{"formula": "reconstructed a-Al2O3 surface with F", "case": "recoil ejection of AlF from the surface, outward normal kick, whole AlF moiety with shared ligands, anchored by 4 Al-O, 1 Al-F and 1 F-Al bonds, Al 2.99 Å below the highest atom, 1.11 nm² cell, 0 K", "xc": "r2SCAN", "remark": "a learned potential made the glass", "mean aluminum-oxygen bond length to the surface before the kick [angstrom]": 1.92, "r(Al–F) of the bond to the substrate prior to the kick [angstrom]": 1.93, "r(F–Al) of the bond to the substrate prior to the kick [angstrom]": 1.85, "length of the group's internal Al-F bond before the kick [angstrom]": 1.82, "total Bader charge of the group before recoil [e]": 1.66, "Bader charge on the kicked Al atom before the kick [e]": 2.53}